Calculated properties

1. calcium gold arsenide (Ca₂AuAs) (Fm-3m): DFT-r2SCAN heat of formation -1.09 eV per atom
2. PbCl2-type zirconium diantimonide: r²SCAN+rVV10 total solar absorptance of a smooth, flat surface 47 %, quasi-static Q_LSPR (−ε1/ε2) at 633 nm 0.00, optical reflectivity at a wavelength of 633 nm 51 %
3. scandium beryllium phosphide (ScBe₂P₂) (P-3m1): isotropic Eliashberg theory in PBEsol isotropic Eliashberg Tc 0.0 K
4. yttrium copper oxide (Y₂CuO₅) (I4/m), no spin: r²SCAN+rVV10 theoretical density 4.98 g/cc, cohesive energy 5.89 eV per atom
5. Hf3O4F4 (Cmmm): the Bethe-Salpeter equation (on r²SCAN's bands) BSE binding energy of the lowest singlet exciton 1.009 eV, energy of the first bright exciton relative to the lowest singlet exciton 303 meV, energy of the first non-dark singlet exciton relative to the lowest singlet 138 meV, total oscillator strength density of the lowest-lying bright exciton 3.06 per nm³, oscillator strength f of the lowest-energy bright exciton, maximized over light polarization 9.2 per nm³, ΔEST 58.7 meV
6. B₂S₂Se₂W (P-6m2): rev-vdW-DF2 theoretical density 6.11 g/cc
7. Li-In compound Li₂In₃ (P4/mmm): DFT-PBEsol cell volume per atom 20.4 A^3/atom
8. metavanadic acid (VO₂(OH)) (C2): DFT-r2SCAN ε_inf 5.49
9. potassium barium bismuth oxide (KBa₃Bi₄O₁₂) (R-3m): DFT-r2SCAN bandwidth of hyperbolic dispersion 0.00 eV, lowest plasma energy ħω_p over all polarisations 3.12 eV, quasi-static Q_LSPR (−ε1/ε2) at 633 nm 0.00, ratio of the second-largest to the largest principal plasma energy 0.81, imaginary part of the interband dielectric function averaged over 800–2500 nm 3.5
10. CaGePb₂S₄ (R-3m): DFT-r2SCAN E_compound − E_competing phases 89 meV per atom
11. GeHg₂S₄ (Pmn2₁): DFT-HSE06 theoretical band gap 2.09 eV
12. niobium beryllium hydride (NbBeH) (Cmcm): DFT-r2SCAN theoretical density 6.13 g/cc, E_compound − E_competing phases -94 meV per atom, cohesive energy 4.54 eV per atom, density of states at the Fermi level 0.12 per eV per atom